{"compound": "bare NiAl(110)", "system": "surface Al atom (bonded to 6 Ni and Al, and to N of the adsorbate; 0.3 Å above the adsorbate-free surface's top heavy atom; one of 2 alike) beside intact adsorbed Sn(NMe2)4, coverage 1.08 per nm²", "method": "r2SCAN ΔSCF on r2SCAN+rVV10 geometries", "remark": "its lab check passed, but had no case like this; partly dissociated, with a bond stretched by over 18%; its calibration, in a metal, may not carry over", "core-level Al 2p3/2 binding energy (from the Fermi level, calibrated to one measured line) [eV]": 72.64}
{"compound": "clean Cu(111)", "system": "reaction [C6H5S]* + Ru(EtCp)2 → EtCp* + [C6H5S]Ru(EtCp) (Ru(EtCp)2 = bis(ethylcyclopentadienyl)ruthenium) at a full inhibitor layer of benzenethiol (bound by PhSH → C6H5S* + ½ H2; 5.4 per nm²), cell footprint 1.48 nm²", "method": "r2SCAN+rVV10", "remark": "not checked against measurements; a surface atom is drawn up, over an unknown barrier", "reaction energy (from the separated reactants to the separated products) [eV]": 4.28}
{"compound": "wurtzite GaN", "space_group": "P63mc", "system": "Ga on N's site, charge +3, spin 1/2, about Cs symmetry, nucleus: N with 4 Ga at 1.85 to 1.97 Å, 3.49 Å from the atom with the most spin, mean of 2 alike", "method": "r2SCAN on HSE06 geometries", "remark": "this charge is never the stable one; in a test radical the isotropic part was over 25% off the all-electron value", "isotropic ¹⁴N hyperfine coupling a [MHz]": 7.47, "axial ¹⁴N hyperfine coupling b (A∥ = a + 2b) [MHz]": 1.67}
{"compound": "bare (100) face of TiN", "system": "reaction [C5H7O2]* + Mo(NMe2)4 → NMe2* + [C5H7O2]Mo(NMe2)3* (Mo(NMe2)4 = tetrakis(dimethylamido)molybdenum) at a full inhibitor layer of acetylacetone (enol) (bound by Hacac → C5H7O2* + ½ H2; 3.4 per nm²), less one molecule per cell,, cell footprint 1.78 nm²", "method": "optB88-vdW//r2SCAN+rVV10", "remark": "not checked against measurements; other bonds change too", "reaction energy (from the separated reactants to the adsorbed products) [eV]": 0.18}
{"compound": "gas-phase reaction TiCp2Me2 + HF → TiCp2MeF + CH4", "method": "transition-state theory on ωB97M-V//PBE0-D3(BJ)", "remark": "not checked against measurements; the barrier from the reactants' complex may be much higher", "log10 of the rate per molecule in s⁻¹ under 100 Pa of the co-reactant (200 °C)": -1.3, "log10 of the rate per molecule in s⁻¹ under 100 Pa of the co-reactant (300 °C)": -0.6, "log10 of the rate per molecule in s⁻¹ under 100 Pa of the co-reactant (400 °C)": -0.1}
{"compound": "amorphous InGaZnO4 of low density (4.75 g/cm³)", "system": "O atom (bonded to 2 In, 1 Ga and 1 Zn; 2.87 Å from the defect) at an O vacancy (charge +2; the missing O was bonded to 1 In, 1 Ga and 1 Zn; nearest metals Ga at 2.1 Å, In at 2.5 Å, Zn at 2.5 Å, In at 3.3 Å and Ga at 3.4 Å)", "method": "r²SCAN", "remark": "not checked against measurements; a learned potential made the glass; without the cell's charged background, about 0.2 eV higher per unit of positive charge; with the core hole its sign may differ", "initial-state O 1s binding-energy shift (relative to its element's mean in the defect-free film) [eV]": 0.33, "initial-state O 1s binding-energy shift (relative to the same atom without the defect) [eV]": 0.14}
{"compound": "reaction cyclo[CH(CH(CH3)2)CH2CH2CH(CH3)CH2CH2]* → cyclo[C(CH(CH3)2)CH2CH2CH(CH3)CH2CH2]* + H* on Ru(10-11)", "method": "harmonic transition-state theory on rev-vdW-DF2", "remark": "this method missed its lab check on barriers; a lower path, on which other bonds change too, may exist", "log10 of the forward rate constant in s⁻¹ (200 °C)": 0.5, "log10 of the forward rate constant in s⁻¹ (300 °C)": 2.6, "log10 of the forward rate constant in s⁻¹ (400 °C)": 4.1, "log10 of the backward rate constant in s⁻¹ (300 °C, per site at unit coverages)": 2.2, "log10 of the reaction probability per collision from the gas (300 °C)": -3.1}
{"compound": "gas-phase reaction Hf(NHEt)(NMe2)3 → Hf(NH2)(NMe2)3 + C2H4", "method": "PBE0-D3(BJ)", "remark": "not checked against measurements", "reaction enthalpy at 298 K [kJ/mol]": 80.7, "reaction entropy at 298 K and 1 bar [J/(mol K)]": 168}